Simulation summary

PBEsol+DMFT run on vanadium copper nitride (V₃CuN) in Pm3̄m, cubic, at the lattice parameters of Co₃CuN finished: theoretical band-gap energy = 0.00 eV
DFT-HSE06 run on Ca3NiMnO6 in R-3c, -3.6% biaxial strain in the (11-20) plane (remark: not the ground state) finished: theoretical band-gap energy = 4.02 eV
GFN1-xTB (tight binding) run on Pb₅SSe₂Te₂ in R3m, rhombohedral finished: V/N = 27.0 Å3/atom
DFT (LDA) run on magnesium manganese selenide (MgMnSe₂) in P4̄m2, tetragonal finished: V/N = 24.8 Å3/atom
DFT-PBEsol run on Ti₂Ir intermetallic in Fd3̄m, cubic finished: density of states within about 0.4 eV of the Fermi energy = 1.251 states/eV per atom
SevenNet-l3i5 (machine-learned potential) run on yttrium scandium gallium nitride (YScGa₂N₄) in R3m, rhombohedral finished: V/N = 11.5 Å3/atom
DFT-r2SCAN run on FeSeO4 in Cmcm (remark: not the ground state) finished: ρ_calc = 4.753 g/cm³, average nearest-neighbor distance = 1.801 Å, lattice parameter a = 6.391 Å, b = 7.249 Å, unit cell dimension c = 5.996 Å, mean distance between the iron site and the 6 closest atoms = 1.969 Å
GW (G₀W₀@PBEsol) run on BaSrCa4P4 in C2/m finished: theoretical minimum direct energy gap = 2.558 eV